First-principles data

| Crystal | Space group | Case | Theory | Remark | Result |
|---|---|---|---|---|---|
| orthorhombic CdZn$_{2}$SeTe$_{2}$ | C222, no. 21 | - | Stillinger-Weber (force field) | doubtful: it relaxed to a cell whose proportions differ from the given one's by over 8% | shear modulus (Hill average) 12.20 GPa; Young's modulus (Hill average) 34.45 GPa; Poisson's ratio (Hill average) 0.412; longitudinal speed of sound in a polycrystal 3.647 km/s; transverse speed of sound in a polycrystal 1.413 km/s; elastic Debye temperature 160.7 K |
| rhombohedral V$_{3}$Mo$_{3}$Si$_{2}$ | R$\bar{3}$, no. 148 | m/n superlattice, m = 2, n = 2 | PET-OMAD-S (machine-learned potential) | - | shear modulus (Hill average) 129.9 GPa; Young's modulus (Hill average) 325.6 GPa; Poisson's ratio (Hill average) 0.254; longitudinal speed of sound in a polycrystal 7.152 km/s; transverse speed of sound in a polycrystal 4.110 km/s; elastic Debye temperature 571.9 K |
| tetragonal NiCo$_{3}$Al$_{2}$ | P4/mmm, no. 123 | - | PET-OMat-S (machine-learned potential) | - | shear modulus (Hill average) 83.65 GPa; Young's modulus (Hill average) 216.3 GPa; elastic constant C11 220.5 GPa; elastic constant C12 153.2 GPa; elastic constant C13 147.4 GPa; elastic constant C33 231.0 GPa |
| orthorhombic HfV$_{2}$MoN$_{2}$ | Imm2, no. 44 | - | PET-OMAD-S (machine-learned potential) | doubtful: it relaxed to a cell whose proportions differ from the given one's by over 8% | shear modulus (Hill average) 103.8 GPa; Young's modulus (Hill average) 267.7 GPa; highest zone-centre vibration of the computed cell 719.7 cm⁻¹; Poisson's ratio (Hill average) 0.290; longitudinal speed of sound in a polycrystal 6.144 km/s; transverse speed of sound in a polycrystal 3.342 km/s |
| orthorhombic CoRhIn$_{4}$ | Pmmm, no. 47 | m/n superlattice, m = 1, n = 1 | SevenNet-0 (machine-learned potential) | - | shear modulus (Hill average) 20.78 GPa; Young's modulus (Hill average) 57.97 GPa; Poisson's ratio (Hill average) 0.395; longitudinal speed of sound in a polycrystal 3.791 km/s; transverse speed of sound in a polycrystal 1.581 km/s; elastic Debye temperature 194.0 K |
| orthorhombic ordered Sc$_{0.5}$In$_{0.5}$N | Pmn2$_{1}$, no. 31 | m/n superlattice, m = 2, n = 2 | SevenNet-0 (machine-learned potential) | - | shear modulus (Hill average) 45.82 GPa; Young's modulus (Hill average) 122.9 GPa; Poisson's ratio (Hill average) 0.341; longitudinal speed of sound in a polycrystal 6.121 km/s; transverse speed of sound in a polycrystal 3.005 km/s; elastic Debye temperature 404.2 K |
| tetragonal ordered MgAgAs$_{0.5}$P$_{0.5}$ | P4/nmm, no. 129 | m/n superlattice, m = 2, n = 2 | PET-OMAD-S (machine-learned potential) | - | shear modulus (Hill average) 30.79 GPa; Young's modulus (Hill average) 81.45 GPa; elastic constant C11 131.4 GPa; elastic constant C12 30.87 GPa; elastic constant C13 60.59 GPa; elastic constant C33 124.6 GPa |
| monoclinic Cr$_{2}$Ir$_{2}$CoNi | Pm, no. 6 | m/n superlattice, m = 1, n = 1 | MACE-MPA-0 (machine-learned potential) | - | shear modulus (Hill average) 125.5 GPa; Young's modulus (Hill average) 321.7 GPa; highest zone-centre vibration of the computed cell 218.2 cm⁻¹; Poisson's ratio (Hill average) 0.281; longitudinal speed of sound in a polycrystal 5.477 km/s; transverse speed of sound in a polycrystal 3.021 km/s |